r²SCAN+rVV10 predicts that BiCuOSe [P4/nmm] has a volume of 17.1 Å³/atom.